Relaxed structures from a DFT study of As on Al's site at the As core of the 90° Shockley partial in AlAs (F-43m)

They can include metastable forms and reference structures, such as a clean host or a free molecule. Learned potentials proposed many of the starting structures, and made any amorphous part.

The defect in the dipole's cell (Al287As289, charge -2), relaxed in r2SCAN:
576
Lattice="19.6482 -19.728 0.0167 22.0094 19.728 -0.0284 0 0 16.0645" pbc="T T T"
As 20.423 -16.85 0.013
Al 22.722 -16.019 0.017
As 15.676 -13.561 0.011
As 22.63 -13.555 0.012
Al 18.001 -12.736 0.014
As 10.991 -10.26 0.023
As 17.984 -10.27 0.012
As 24.903 -10.24 0.006
Al 20.309 -9.447 0.012
As 20.359 -6.984 0.014
As 27.242 -6.983 0.009
Al 15.726 -6.15 0.008
Al 22.683 -6.15 0.012
Al 29.55 -6.182 0.021
Al 8.613 -6.123 0.02
As 8.518 -3.666 0.021
As 15.86 -3.694 0.006
As 22.824 -3.69 0.015
As 29.609 -3.716 0.023
Al 3.809 -2.857 0.008
Al 18.224 -2.876 0.018
Al 25.158 -2.855 0.014
As 18.583 -0.434 0.015
As 25.491 -0.4 -0.001
Al 1.084 0.419 0.019
Al 7.926 0.407 0.044
Al 20.905 0.418 0.026
Al 27.835 0.482 0.046
As 35.461 2.827 -0.004
As 21.195 2.871 0.015
As 28.22 2.911 0.021
Al 16.685 3.744 0.009
Al 23.528 3.71 0.028
Al 37.781 3.697 -0.015
As 30.641 6.149 0.031
As 16.758 6.183 0.007
As 23.637 6.173 0.013
Al 19.051 6.998 0.004
Al 25.968 6.994 0.025
Al 32.987 6.975 0.005
As 12.152 9.43 -0.01
As 19.07 9.449 -0.004
As 26 9.46 0.005
Al 14.465 10.196 -0.012
Al 21.368 10.286 -0.007
Al 28.329 10.284 0.014
As 14.446 12.636 -0.014
As 21.324 12.745 -0.021
As 28.301 12.751 -0.007
Al 23.629 13.575 -0.017
Al 31.921 -2.979 0.104
As 3.427 -0.411 0.075
Al 30.624 3.67 0.092
Al 13.967 0.61 0.263
As 32.489 -0.593 0.568
Al 11.642 0.607 1.367
As 34.778 -0.622 1.694
As 12.261 -3.578 1.864
As 10.961 2.935 1.925
As 16.956 -16.852 2.016
Al 19.268 -16.02 2.022
As 19.167 -13.559 2.021
As 26.062 -13.516 1.996
Al 14.469 -12.771 2.023
Al 21.479 -12.733 2.02
As 14.478 -10.283 2.017
As 21.459 -10.272 2.018
As 28.335 -10.264 2.002
Al 16.815 -9.452 2.022
Al 30.644 -9.496 2.011
Al 9.831 -9.402 2.039
Al 23.767 -9.433 2.019
As 30.634 -7.061 2.021
As 16.868 -6.981 2.028
As 23.811 -6.977 2.02
As 9.844 -6.906 2.026
Al 32.949 -6.346 2.031
Al 19.21 -6.161 2.025
Al 26.122 -6.15 2.021
Al 12.196 -6.063 1.958
As 5.029 -3.664 2.023
As 19.355 -3.7 2.034
As 26.237 -3.694 2.03
Al 35.141 -3.049 1.958
Al 21.703 -2.859 2.031
Al 14.706 -2.823 1.995
As 22.029 -0.408 2.039
Al 17.539 0.395 2.047
Al 24.391 0.423 2.043
Al 39.274 0.416 1.986
As 4.22 2.876 2.003
As 17.769 2.853 2.013
As 24.693 2.881 2.029
Al 34.162 3.567 2.012
Al 20.07 3.698 2.024
Al 6.482 3.763 1.967
Al 13.229 3.793 1.975
As 34.144 6.076 2
As 13.292 6.229 2.004
As 20.181 6.158 2.011
As 27.137 6.165 2.035
Al 8.71 7.023 1.962
Al 15.603 6.981 2.006
Al 22.49 6.999 2.018
As 15.613 9.425 2.004
As 22.525 9.463 2.003
As 29.515 9.455 2.024
Al 17.906 10.256 1.997
Al 24.841 10.297 2.009
As 17.863 12.709 1.984
As 24.811 12.762 1.994
Al 20.149 13.556 1.983
Al 27.132 13.599 2.002
As 20.021 16.012 1.964
Al 22.307 16.856 1.972
As 21.963 19.308 1.986
As 32.916 -3.945 2.083
Al 28.552 -2.874 2.056
Al 7.355 -2.787 2.061
As 15.262 -0.428 2.072
As 28.838 -0.421 2.052
Al 4.634 0.428 2.058
As 31.738 2.807 2.108
Al 27.062 3.692 2.063
Al 29.487 6.965 2.06
As 7.016 -0.338 2.183
Al 31.136 0.396 2.324
As 11.784 -0.39 3.681
Al 11.2 -2.762 3.932
As 38.053 -0.42 3.93
Al 35.563 0.328 3.91
As 20.434 -16.848 4.025
Al 22.734 -16.017 4.03
As 15.658 -13.594 4.025
As 22.631 -13.558 4.026
Al 17.985 -12.755 4.026
Al 24.929 -12.723 4.02
As 10.992 -10.286 4.038
As 17.979 -10.287 4.025
As 24.901 -10.268 4.023
Al 20.304 -9.456 4.026
Al 13.315 -9.411 4.018
Al 27.205 -9.45 4.015
As 20.36 -6.994 4.028
As 27.224 -7.004 4.027
As 13.342 -6.917 3.998
Al 22.681 -6.15 4.03
Al 29.529 -6.209 4.033
Al 15.704 -6.13 4.033
Al 8.685 -6.007 4.036
As 36.266 -3.765 4.009
As 15.81 -3.663 4.045
As 22.827 -3.694 4.036
As 8.712 -3.489 4.04
Al 3.787 -2.867 4.019
Al 18.198 -2.863 4.037
As 3.431 -0.415 4.018
Al 1.103 0.422 3.999
Al 14.081 0.385 4.044
As 35.397 2.804 4.004
As 14.318 2.857 3.967
As 21.205 2.871 4.029
As 7.557 3.018 4
Al 16.62 3.669 4.006
Al 23.539 3.71 4.035
Al 37.738 3.658 3.989
Al 9.859 3.789 3.954
As 16.727 6.124 4.002
As 9.854 6.235 3.962
As 23.648 6.178 4.024
Al 32.985 6.94 4.024
Al 12.153 7.02 4.005
Al 19.026 6.966 4.012
Al 25.977 7.012 4.034
As 19.058 9.423 3.997
As 12.149 9.456 4.008
As 26.021 9.486 4.017
Al 14.466 10.206 4.018
Al 21.356 10.271 4.005
Al 28.355 10.323 4.025
As 14.446 12.637 4.029
As 21.316 12.731 3.987
As 28.361 12.813 4.006
Al 16.712 13.512 3.997
Al 23.618 13.566 3.995
As 23.493 16.023 3.979
Al 18.858 16.87 3.963
As 29.574 -3.776 4.062
Al 31.857 -2.956 4.082
Al 25.156 -2.85 4.055
As 32.282 -0.61 4.121
As 18.563 -0.42 4.097
As 25.503 -0.406 4.059
Al 20.902 0.416 4.056
As 28.211 2.841 4.081
As 30.647 6.095 4.081
Al 27.889 0.368 4.185
Al 30.614 3.594 4.152
Al 8.039 0.618 4.274
Al 10.358 0.604 5.386
Al 39.264 0.404 5.932
As 10.971 2.936 5.939
As 16.936 -16.862 6.025
Al 19.255 -16.031 6.03
As 19.16 -13.567 6.035
As 26.061 -13.517 6.04
Al 14.485 -12.755 6.033
Al 21.474 -12.739 6.034
As 14.485 -10.274 6.022
As 21.454 -10.277 6.035
As 28.343 -10.266 6.019
Al 16.82 -9.453 6.031
Al 30.651 -9.484 6.032
Al 9.829 -9.41 6.043
Al 23.762 -9.435 6.027
As 16.874 -6.988 6.028
As 23.808 -6.979 6.038
As 30.648 -7.048 6.038
As 9.842 -6.913 6.039
Al 19.212 -6.167 6.034
Al 26.122 -6.151 6.037
Al 12.191 -6.067 6.025
As 5.004 -3.695 6.019
As 19.354 -3.71 6.035
As 12.248 -3.578 6.026
Al 21.698 -2.868 6.042
Al 35.129 -2.917 6.019
Al 7.318 -2.805 6.029
As 22.026 -0.42 6.046
Al 24.353 0.426 6.042
As 4.211 2.881 6.026
As 17.739 2.853 6.024
As 24.676 2.884 6.046
Al 13.261 3.72 5.983
Al 20.055 3.688 6.027
Al 6.482 3.762 6.033
As 34.174 6.105 6.03
As 13.287 6.171 5.997
As 20.17 6.152 6.022
As 27.126 6.176 6.045
Al 15.6 6.937 6.009
Al 8.714 7.017 5.981
Al 22.483 6.991 6.026
As 15.628 9.372 5.997
As 22.517 9.454 6.014
As 29.51 9.458 6.036
Al 17.914 10.23 6.003
Al 24.833 10.286 6.02
As 17.885 12.678 5.982
As 24.798 12.748 6.004
Al 20.159 13.556 5.991
Al 27.118 13.577 6.006
As 20.04 16.016 5.965
Al 22.321 16.863 5.985
As 21.988 19.319 5.977
Al 32.951 -6.281 6.051
As 32.915 -3.853 6.095
As 26.253 -3.702 6.06
Al 14.664 -2.802 6.069
Al 28.555 -2.802 6.067
As 34.822 -0.475 6.063
As 6.742 -0.407 6.104
As 29.129 -0.443 6.124
Al 4.468 0.418 6.062
Al 17.362 0.408 6.084
Al 34.215 3.611 6.054
Al 27.038 3.705 6.062
Al 29.477 6.97 6.067
As 14.977 -0.355 6.193
As 31.884 2.735 6.164
Al 32.36 0.267 6.343
As 10.215 -0.406 7.684
Al 10.836 -2.786 7.939
Al 27.796 0.383 7.949
As 20.424 -16.852 8.039
Al 22.722 -16.021 8.044
As 15.672 -13.564 8.045
As 22.629 -13.558 8.042
Al 17.998 -12.738 8.045
Al 24.918 -12.694 8.034
As 17.981 -10.273 8.044
As 24.899 -10.245 8.037
Al 13.319 -9.441 8.033
Al 20.306 -9.449 8.043
Al 27.21 -9.446 8.026
As 13.367 -6.963 8.011
As 20.353 -6.988 8.048
As 27.238 -6.997 8.041
Al 15.719 -6.157 8.037
Al 22.676 -6.153 8.046
Al 29.548 -6.209 8.048
Al 8.611 -6.124 8.048
As 36.313 -3.824 7.969
As 8.516 -3.667 8.05
As 15.852 -3.699 8.034
Al 3.811 -2.858 8.037
Al 18.216 -2.879 8.042
As 18.567 -0.436 8.035
As 38.287 -0.444 8.006
Al 1.094 0.418 8.042
Al 20.884 0.419 8.03
Al 35.976 0.375 7.967
As 7.62 2.881 8.013
As 21.189 2.872 8.04
As 14.397 3.006 8.019
Al 16.685 3.741 8.034
Al 23.522 3.712 8.045
Al 37.775 3.697 8.021
Al 9.875 3.767 7.954
As 9.848 6.209 7.984
As 16.756 6.18 8.029
As 23.632 6.175 8.039
Al 32.971 6.946 8.032
Al 12.156 6.976 8.006
Al 19.05 6.995 8.03
Al 25.962 6.997 8.048
As 12.155 9.413 8.007
As 19.069 9.446 8.021
As 25.996 9.462 8.033
Al 14.48 10.145 8.001
Al 21.367 10.284 8.021
Al 28.327 10.281 8.041
As 14.481 12.565 7.982
As 21.324 12.743 8.005
As 28.299 12.749 8.022
Al 16.739 13.464 7.99
Al 23.628 13.574 8.012
As 23.511 16.032 7.996
Al 18.9 16.823 7.988
As 10.984 -10.281 8.054
As 29.611 -3.761 8.067
As 22.813 -3.696 8.059
Al 25.142 -2.852 8.053
As 3.434 -0.411 8.104
As 25.432 -0.404 8.059
Al 7.924 0.405 8.071
As 28.185 2.846 8.064
As 35.462 2.815 8.058
Al 30.594 3.57 8.122
As 30.639 6.079 8.071
Al 31.936 -3.079 8.194
Al 13.966 0.608 8.29
As 32.369 -0.666 8.776
Al 11.642 0.603 9.399
As 34.702 -0.666 9.789
As 12.258 -3.578 9.895
As 16.976 -16.845 10.044
As 19.174 -13.555 10.05
As 26.058 -13.523 10.026
Al 21.485 -12.731 10.05
As 14.474 -10.284 10.049
As 21.461 -10.271 10.049
As 28.331 -10.283 10.029
Al 30.647 -9.547 10.035
Al 23.769 -9.435 10.05
As 30.653 -7.122 10.028
Al 32.992 -6.508 10.034
Al 26.124 -6.162 10.047
Al 12.193 -6.064 9.987
Al 35.166 -3.092 9.979
Al 14.703 -2.823 10.025
As 28.752 -0.428 10.046
Al 24.283 0.444 10.034
Al 39.342 0.429 10.011
As 4.218 2.873 10.033
As 10.96 2.93 9.957
As 17.764 2.855 10.045
Al 6.481 3.757 9.998
Al 13.228 3.787 10.006
As 34.137 6.077 10.037
As 13.292 6.222 10.035
As 20.177 6.158 10.042
Al 8.707 7.008 9.992
Al 15.608 6.961 10.038
Al 22.486 6.999 10.047
As 15.621 9.399 10.034
As 29.513 9.449 10.049
As 22.521 9.463 10.033
Al 17.912 10.238 10.031
Al 24.837 10.297 10.039
As 17.878 12.69 10.018
As 24.81 12.762 10.025
Al 20.163 13.543 10.017
Al 27.131 13.599 10.031
As 20.05 15.999 10.002
Al 22.331 16.851 10.009
As 22.009 19.306 10.026
Al 19.284 -16.014 10.051
Al 14.466 -12.771 10.053
Al 16.812 -9.453 10.053
Al 9.827 -9.402 10.063
As 16.86 -6.983 10.059
As 23.811 -6.98 10.054
As 9.842 -6.906 10.054
Al 19.2 -6.164 10.055
As 33.002 -4.139 10.076
As 5.03 -3.664 10.054
As 19.332 -3.703 10.065
As 26.245 -3.707 10.074
Al 21.673 -2.862 10.056
Al 28.557 -2.878 10.056
Al 7.356 -2.788 10.091
As 15.261 -0.428 10.103
As 21.953 -0.408 10.061
Al 4.64 0.427 10.088
Al 17.537 0.396 10.076
As 24.668 2.891 10.06
Al 34.169 3.571 10.051
Al 20.066 3.697 10.052
Al 27.04 3.7 10.066
As 27.127 6.171 10.059
Al 29.482 6.957 10.074
As 7.021 -0.339 10.213
As 31.745 2.742 10.184
Al 31.01 0.365 10.578
As 11.787 -0.39 11.715
As 38.118 -0.425 11.944
Al 35.722 0.396 11.865
Al 27.216 -9.453 12.042
Al 13.316 -9.403 12.048
As 13.34 -6.911 12.029
Al 29.584 -6.285 12.041
As 36.292 -3.788 12.029
Al 11.201 -2.762 11.965
Al 1.132 0.429 12.037
Al 27.636 0.444 12.015
As 35.446 2.85 12.028
As 14.318 2.857 12.003
As 7.555 3.015 12.034
Al 16.621 3.668 12.045
Al 37.783 3.693 12.014
Al 9.857 3.783 11.987
As 16.726 6.124 12.046
As 9.852 6.228 11.995
Al 12.153 7.004 12.041
Al 19.027 6.96 12.049
Al 32.983 6.964 12.048
As 12.153 9.437 12.044
As 19.059 9.417 12.037
As 26.019 9.489 12.047
Al 21.358 10.265 12.042
Al 28.353 10.327 12.048
As 21.321 12.725 12.027
As 28.36 12.815 12.035
Al 16.732 13.485 12.029
Al 23.624 13.561 12.031
As 23.503 16.018 12.02
Al 18.883 16.85 11.991
As 20.443 -16.844 12.058
Al 22.742 -16.014 12.062
As 15.674 -13.568 12.055
As 22.636 -13.554 12.058
Al 18 -12.742 12.056
Al 24.935 -12.721 12.051
As 10.99 -10.27 12.067
As 17.984 -10.278 12.056
As 24.909 -10.264 12.053
Al 20.307 -9.453 12.056
As 20.355 -6.993 12.058
As 27.248 -6.998 12.05
Al 22.673 -6.155 12.057
Al 15.702 -6.127 12.065
Al 8.685 -6.005 12.066
As 29.65 -3.818 12.063
As 15.803 -3.661 12.078
As 22.798 -3.698 12.061
As 8.713 -3.488 12.072
Al 3.795 -2.869 12.055
Al 18.188 -2.861 12.071
Al 25.117 -2.862 12.06
As 31.93 -2.891 12.055
As 3.45 -0.417 12.055
As 18.548 -0.417 12.136
As 25.339 -0.405 12.054
Al 14.085 0.385 12.079
Al 20.88 0.422 12.099
As 21.196 2.875 12.065
As 28.193 2.867 12.096
Al 23.525 3.719 12.065
As 30.64 6.117 12.107
As 23.642 6.185 12.057
Al 25.972 7.016 12.061
Al 14.481 10.155 12.059
As 14.476 12.578 12.064
Al 30.618 3.626 12.172
Al 8.039 0.616 12.308
As 30.96 -0.576 12.978
Al 10.359 0.603 13.42
As 34.78 -0.473 13.888
Al 32.946 -6.344 14.05
Al 35.129 -2.927 13.996
As 28.718 -0.472 13.991
Al 39.293 0.419 13.963
As 10.972 2.936 13.974
Al 13.261 3.72 14.02
As 13.287 6.172 14.038
Al 8.713 7.014 14.014
Al 17.915 10.226 14.044
As 17.887 12.675 14.027
As 24.801 12.746 14.042
Al 20.163 13.552 14.028
Al 27.121 13.576 14.04
As 20.042 16.014 14.005
Al 22.326 16.861 14.021
As 22.003 19.32 14.004
As 16.952 -16.852 14.054
Al 19.27 -16.024 14.064
As 19.165 -13.562 14.067
As 26.06 -13.517 14.074
Al 14.514 -12.717 14.064
Al 21.479 -12.738 14.067
As 21.454 -10.277 14.066
As 28.34 -10.268 14.053
As 14.497 -10.246 14.054
Al 30.651 -9.507 14.069
Al 9.83 -9.399 14.075
Al 16.832 -9.438 14.064
Al 23.763 -9.442 14.059
As 30.642 -7.067 14.083
As 16.878 -6.977 14.06
As 23.802 -6.988 14.063
As 9.843 -6.905 14.072
Al 19.215 -6.161 14.067
Al 26.116 -6.183 14.061
Al 12.192 -6.062 14.059
As 32.909 -3.895 14.095
As 5.008 -3.696 14.057
As 19.35 -3.705 14.067
As 26.22 -3.735 14.054
As 12.25 -3.574 14.061
Al 21.691 -2.864 14.075
Al 28.523 -2.917 14.064
Al 7.321 -2.805 14.065
Al 14.665 -2.799 14.106
As 6.745 -0.406 14.142
As 22.012 -0.415 14.09
Al 4.473 0.419 14.103
Al 17.366 0.409 14.131
Al 24.327 0.448 14.091
As 4.211 2.881 14.062
As 17.74 2.854 14.063
As 24.668 2.897 14.079
Al 20.055 3.688 14.069
Al 27.024 3.719 14.084
Al 34.277 3.712 14.073
Al 6.483 3.761 14.067
As 20.172 6.152 14.061
As 27.124 6.186 14.074
As 34.201 6.179 14.053
Al 15.599 6.94 14.057
Al 22.484 6.99 14.065
Al 29.469 6.998 14.09
As 15.626 9.378 14.063
As 22.519 9.453 14.053
As 29.508 9.478 14.063
Al 24.836 10.284 14.056
As 14.98 -0.353 14.232
As 31.945 2.894 14.194
Al 32.559 0.497 14.432
As 10.217 -0.405 15.719
Al 35.934 0.383 15.867
As 13.373 -6.953 16.046
As 36.267 -3.8 15.993
Al 10.838 -2.785 15.975
As 38.251 -0.434 15.994
As 7.622 2.884 16.048
Al 9.877 3.773 15.988
As 9.849 6.217 16.019
Al 12.156 6.989 16.045
Al 16.725 13.482 16.018
As 23.508 16.033 16.035
Al 18.872 16.832 16.007
Al 24.919 -12.69 16.069
Al 13.327 -9.428 16.069
Al 27.214 -9.436 16.062
As 14.398 3.008 16.055
